DFT results

Ga1 Rh2 Sb1 Ta2 (space group I4̄2d) | r2SCAN meta-GGA | static dielectric constant ε_0: 26.4